Computed values

r2SCAN gives NaAg2Te2 (space group P-3m1) a contrast of the reflectance between polarisations at 633 nm of 7 points.
r2SCAN gives TiNbO4 (space group Cmmm) a contrast of the reflectance between polarisations at 633 nm of 7 points, a mean ε2 of the transitions between bands from 800 to 2500 nm of 3.8, a mean absorption of a small sphere in water from 700 to 1350 nm of 24.8 μm² per μm³ and a mean absorption of a small sphere in water from 400 to 700 nm of 1.5 μm² per μm³.
r2SCAN predicts that Ho3TlN (space group Pm-3m, cubic) has a contrast of the reflectance between polarisations at 633 nm of 0 points.
r2SCAN predicts that LiYB12 (space group Fm-3m, cubic) has a contrast of the reflectance between polarisations at 633 nm of 0 points, a mean ε2 of the transitions between bands from 800 to 2500 nm of 0.0, a mean absorption of a small sphere in water from 700 to 1350 nm of 0.165 μm² per μm³ and a mean absorption of a small sphere in water from 400 to 700 nm of 3.9 μm² per μm³.
r2SCAN predicts that Ba4HgO (space group Cmcm, orthorhombic) has a contrast of the reflectance between polarisations at 633 nm of 11 points.
r2SCAN gives Zr5N6 (space group C2/m) a contrast of the reflectance between polarisations at 633 nm of 7 points, a mean ε2 of the transitions between bands from 800 to 2500 nm of 7.3, a mean absorption of a small sphere in water from 700 to 1350 nm of 23.5 μm² per μm³ and a mean absorption of a small sphere in water from 400 to 700 nm of 12.4 μm² per μm³.
r2SCAN predicts that Ruddlesden–Popper Sr4V3O10 has a contrast of the reflectance between polarisations at 633 nm of 3 points and a redness a* less yellowness b* of 13.8.
r2SCAN+rVV10 gives Li2Sr3Nb4O13 (space group I4/mmm, tetragonal) a contrast of the reflectance between polarisations at 633 nm of 2 points.
r2SCAN gives Li2CuSn (space group F-43m, cubic) a contrast of the reflectance between polarisations at 633 nm of 0 points, a mean ε2 of the transitions between bands from 800 to 2500 nm of 7.4, a mean absorption of a small sphere in water from 700 to 1350 nm of 2.5 μm² per μm³ and a mean absorption of a small sphere in water from 400 to 700 nm of 29.3 μm² per μm³.
r2SCAN predicts that Co2FeGa (space group Fm-3m, cubic) has a contrast of the reflectance between polarisations at 633 nm of 0 points, a mean ε2 of the transitions between bands from 800 to 2500 nm of 4.6, a mean absorption of a small sphere in water from 700 to 1350 nm of 6.1 μm² per μm³ and a mean absorption of a small sphere in water from 400 to 700 nm of 13.1 μm² per μm³.
r2SCAN gives Sc5S6 (space group C2/m, monoclinic) a contrast of the reflectance between polarisations at 633 nm of 9 points, a mean ε2 of the transitions between bands from 800 to 2500 nm of 9.2, a mean absorption of a small sphere in water from 700 to 1350 nm of 29.9 μm² per μm³ and a mean absorption of a small sphere in water from 400 to 700 nm of 11.7 μm² per μm³.
r2SCAN+rVV10 predicts that CuIn2Se4 (space group I-4, tetragonal) has a contrast of the reflectance between polarisations at 633 nm of 1 points, a mean ε2 of the transitions between bands from 800 to 2500 nm of 5.1, a mean absorption of a small sphere in water from 700 to 1350 nm of 14.09 μm² per μm³ and a mean absorption of a small sphere in water from 400 to 700 nm of 5.2 μm² per μm³.
r2SCAN gives TiNbN2 (space group P4/mmm, tetragonal) a contrast of the reflectance between polarisations at 633 nm of 1 points and a redness a* less yellowness b* of -13.9.
r2SCAN gives Sr3Sn5O12 (space group Ia-3d) a contrast of the reflectance between polarisations at 633 nm of 0 points, a mean ε2 of the transitions between bands from 800 to 2500 nm of 2.5, a mean absorption of a small sphere in water from 700 to 1350 nm of 25.2 μm² per μm³ and a mean absorption of a small sphere in water from 400 to 700 nm of 1.9 μm² per μm³.
r2SCAN predicts that orthorhombic SrNbO3 has a contrast of the reflectance between polarisations at 633 nm of 5 points and a redness a* less yellowness b* of -21.4.
PBEsol gives Y4SbSe3 (space group I4/mmm, tetragonal) (wavelength: 633, thickness: 10) a contrast of the reflectance between polarisations at 633 nm of 3 points, a mean absorption of a small sphere in water from 400 to 700 nm of 15.7 μm² per μm³, a mean absorption of a small sphere in water from 700 to 1350 nm of 22.7 μm² per μm³ and a mean ε2 of the transitions between bands from 800 to 2500 nm of 3.9.